Simulation summary

Q: What does GGA-PBE give for a sheet of TaS2?
A: The density of electronic states g(E) within roughly 0.2 eV on either side of the Fermi level is 0.737 states/eV per atom.